compound; space group; system; method; remark; E_bind for the most energetically favourable geometry found (positive if bound) [eV]
ruthenium; P6_3/mmc, No. 194; Mn-O pair (Mn on Ru's site and interstitial O), 96-site supercell; RPBE on rescaled r²SCAN geometries; "not checked against measurements; the functionals find different magnetic states"; 0.934